Calculated properties

Compound & Space group & System & Method & Result \\
\hline
TaMo2Se2Te4 & P3m1 & - & LDA & D(E) averaged from about 0.2 eV below to about 0.2 eV above E$_F$ 0.390 states/eV per atom \\
L12 Pt$_3$Sn & - & +1.8% shear strain between [110] and [001] & r²SCAN & D(E) averaged from about 0.2 eV below to about 0.2 eV above E$_F$ 0.287 states/eV per atom; avg. Fermi velocity v$_F$ 3.165 10⁵ m/s; ΔE vs. the undeformed cell 1.162 meV atom⁻¹; tangential stress 1.309 GPa \\